First-principles data

When Pt2IBr2Cl3 (space group Cc) is calculated with B1WC (remark: doubtful: it includes the strain energy of another functional's geometry), the mixing enthalpy with respect to C2/c PtI2Br and C2/c PtBrCl2 is 1.688 meV atom⁻¹.